rock-salt RbBr in Fm-3m by AM05 → mean electron effective mass 0.39 electron masses
Al$_4$Se$_3$S in Pm by PBEsol+D3(BJ) (remark: doubtful) → mean electron effective mass 0.45 electron masses
SrSc2TiO6 in R32 by DFT-r2SCAN → mean electron effective mass 1.20 electron masses
ZrNa$_4$CO$_6$ in C2 by DFT (LDA) → mean electron effective mass 0.58 electron masses
SnSi$_4$C$_5$ in I-4m2, under biaxial strain of +3% in the (100) plane by GFN1-xTB (tight binding) → mean electron effective mass 0.46 electron masses
PbLi$_2$Sb$_2$O$_7$ in I4/mmm by DFT-PBE (remark: doubtful: the gap is so narrow that the bands may be inverted) → mean electron effective mass 0.34 electron masses
InSc$_3$N$_4$ in Pm-3m, biaxially strained by -2.4% in the (001) plane, cell otherwise fixed by DFT-PBE → mean electron effective mass 0.29 electron masses
Al$_3$ScO$_6$ in R3 by DFT-PBEsol → mean electron effective mass 2.40 electron masses
TiHfO$_4$ in I-4m2, under biaxial strain of +1.2% in the (001) plane by DFT-r2SCAN (remark: doubtful) → mean electron effective mass 0.83 electron masses
Al3As2Sb in P3m1, -0.5% biaxial strain in the (0001) plane by DFT-PBEsol → mean electron effective mass 0.20 electron masses
AlScN$_2$ in Cm, +1.5% [001] uniaxial strain by LAK → mean electron effective mass 1.25 electron masses
AlGaIn6N8 in P3m1, under uniaxial strain of -4.5% in the [0001] direction by PBE+D4 → mean electron effective mass 0.07 electron masses
Nb$_2$LiNaO$_6$ in R3 by DFT-PBEsol → mean electron effective mass 1.53 electron masses
SiS2-type BeCl$_2$ by DFT (LDA) → mean electron effective mass 0.59 electron masses
NbFeO$_4$ in Cmmm by DFT-PBEsol (remark: doubtful: the gap is so narrow that the bands may be inverted) → mean electron effective mass 2.74 electron masses
PtS$_2$, two-dimensional crystal, in-plane strain: +2%, biaxial by DFT-PBEsol → mean electron effective mass 0.39 electron masses